First-principles data

crystal & system & method & remark & result \\
\hline
a-Si$_3$N$_4$ with an areal density of 4.3 per nm² for NH$_2$ and 4.3 per nm² for NH & tetrakis(dimethylamido)hafnium adsorbed on a full inhibitor layer of butyltrihydroxysilane (bound by Si(nBu)(OH)3 + NH2* → SiC4H11O3* + NH3; 3.4 per nm²), less one molecule per cell,, 1.16 nm² supercell & transition-state theory on r2SCAN+rVV10 & not checked against measurements; one patch of a glass that a learned potential made; the reference layer relaxed to a lower form; the slab has a lower form; with estimated vibrations & molecular desorption activation energy from the local Arrhenius slope at 250 °C 1.16 eV; log10 of the desorption prefactor of the molecularly adsorbed species in s⁻¹ at 250 °C 19.1; log10 k$_{des}$ (k$_{des}$ in s⁻¹) for desorption of the intact molecule at 150 °C 5.3; log10 k$_{des}$ (k$_{des}$ in s⁻¹) for desorption of the intact molecule at 250 °C 8.0; log10 k$_{des}$ (k$_{des}$ in s⁻¹) for desorption of the intact molecule at 350 °C 9.7 \\
bare Mo(110) & MoCl5 adsorbed on a full inhibitor layer of ethanethiol (bound by EtSH → C2H5S* + ½ H2; 5.9 per nm²), 1.54 nm² cell & transition-state theory on r2SCAN+rVV10 & not checked against measurements; each molecule is taken to wait as the bound ion; the adsorbed precursor is ionized, so this holds only at about one per cell; with estimated vibrations & molecular desorption activation energy from the local Arrhenius slope at 400 °C 2.45 eV; log10 of the desorption prefactor of the molecularly adsorbed species in s⁻¹ at 400 °C 16.8; log10 k$_{des}$ (k$_{des}$ in s⁻¹) for desorption of the intact molecule at 250 °C -6.8; log10 k$_{des}$ (k$_{des}$ in s⁻¹) for desorption of the intact molecule at 400 °C -1.5; log10 k$_{des}$ (k$_{des}$ in s⁻¹) for desorption of the intact molecule at 550 °C 1.8 \\
amorphous Al2O3 with 7.2 OH per nm² & H2 adsorbed on a full inhibitor layer of (dimethylamino)trimethylsilane (bound by SiMe3(NMe2) + H* → SiC3H9* + C2H7N; 2.7 per nm²), 1.11 nm² cell & transition-state theory on r2SCAN+rVV10 & this method missed its lab check on layers' densities and losses; one patch of a glass that a learned potential made; the slab has a lower form & molecular desorption activation energy from the local Arrhenius slope at 250 °C 0.01 eV; log10 of the desorption prefactor of the molecularly adsorbed species in s⁻¹ at 250 °C 12.6; log10 k$_{des}$ (k$_{des}$ in s⁻¹) for desorption of the intact molecule at 150 °C 12.4; log10 k$_{des}$ (k$_{des}$ in s⁻¹) for desorption of the intact molecule at 250 °C 12.4; log10 k$_{des}$ (k$_{des}$ in s⁻¹) for desorption of the intact molecule at 350 °C 12.5; log10 k$_{des}$ (k$_{des}$ in s⁻¹) for desorption of the intact molecule at 450 °C 12.4 \\
amorphous SiO$_2$ surface bearing 4.1 OH groups per nm² & trichloro(cyclopentadienyl)hafnium adsorbed on a full inhibitor layer of acetic acid (bound by AcOH + OH* → C2H3O2* + H2O; 3.4 per nm²), 1.45 nm² supercell & transition-state theory on optB88-vdW//r2SCAN+rVV10 & not checked against measurements; one patch of a glass that a learned potential made; the slab has a lower form; with estimated vibrations & molecular desorption activation energy from the local Arrhenius slope at 250 °C 1.00 eV; log10 k$_{des}$ (k$_{des}$ in s⁻¹) for desorption of the intact molecule at 150 °C 7.6; log10 k$_{des}$ (k$_{des}$ in s⁻¹) for desorption of the intact molecule at 250 °C 9.9; log10 k$_{des}$ (k$_{des}$ in s⁻¹) for desorption of the intact molecule at 350 °C 11.4 \\
hydroxylated m-ZrO$_2$($\bar{1}$11) surface (4.5 bridging OH/nm²) & MoO2Cl2 adsorbed, 1.33 nm² supercell & transition-state theory on HSE06-D3(BJ)//r2SCAN+rVV10 & not checked against measurements; includes a rearrangement of the surface & molecular desorption activation energy from the local Arrhenius slope at 250 °C 2.79 eV; log10 k$_{des}$ (k$_{des}$ in s⁻¹) for desorption of the intact molecule at 150 °C -15.3; log10 k$_{des}$ (k$_{des}$ in s⁻¹) for desorption of the intact molecule at 250 °C -8.9; log10 k$_{des}$ (k$_{des}$ in s⁻¹) for desorption of the intact molecule at 350 °C -4.6; log10 k$_{des}$ (k$_{des}$ in s⁻¹) for desorption of the intact molecule at 450 °C -1.5 \\
amorphous HfO$_2$ surface bearing 6.7 OH groups per nm² & trimethylamine adsorbed, 1.19 nm² supercell & transition-state theory on optB88-vdW//r2SCAN+rVV10 & not checked against measurements; one patch of a glass that a learned potential made & molecular desorption activation energy from the local Arrhenius slope at 250 °C 1.05 eV; log10 k$_{des}$ (k$_{des}$ in s⁻¹) for desorption of the intact molecule at 150 °C 4.7; log10 k$_{des}$ (k$_{des}$ in s⁻¹) for desorption of the intact molecule at 250 °C 7.1; log10 k$_{des}$ (k$_{des}$ in s⁻¹) for desorption of the intact molecule at 350 °C 8.7; log10 k$_{des}$ (k$_{des}$ in s⁻¹) for desorption of the intact molecule at 450 °C 9.8 \\
bare W(110) & tricarbonyl(cycloheptatriene)molybdenum adsorbed on a full inhibitor layer of aniline (bound by aniline → C6H6N* + ½ H2; 2.0 per nm²), 1.48 nm² cell & transition-state theory on optB88-vdW//r2SCAN+rVV10 & not checked against measurements; with estimated vibrations & molecular desorption activation energy from the local Arrhenius slope at 250 °C 1.15 eV; log10 k$_{des}$ (k$_{des}$ in s⁻¹) for desorption of the intact molecule at 150 °C 7.9; log10 k$_{des}$ (k$_{des}$ in s⁻¹) for desorption of the intact molecule at 250 °C 10.6; log10 k$_{des}$ (k$_{des}$ in s⁻¹) for desorption of the intact molecule at 350 °C 12.3 \\
amorphous Ta$_2$O$_5$ surface bearing 4.7 OH groups per nm² & tricarbonyl(trimethylenemethane)ruthenium adsorbed on a full inhibitor layer of acetic acid (bound by AcOH + OH* → C2H3O2* + H2O; 3.9 per nm²), less one molecule per cell,, 1.27 nm² supercell & transition-state theory on ωB97M-V//r2SCAN+rVV10 & not checked against measurements; one patch of a glass that a learned potential made; the slab has a lower form; with estimated vibrations & molecular desorption activation energy from the local Arrhenius slope at 250 °C 1.10 eV; log10 k$_{des}$ (k$_{des}$ in s⁻¹) for desorption of the intact molecule at 150 °C 4.4; log10 k$_{des}$ (k$_{des}$ in s⁻¹) for desorption of the intact molecule at 250 °C 7.0; log10 k$_{des}$ (k$_{des}$ in s⁻¹) for desorption of the intact molecule at 350 °C 8.7 \\